crystal	symmetry	method	computed minimum direct band gap [eV]
triclinic Mn2CuSr4O9	P1	hybrid DFT (HSE06)	3.71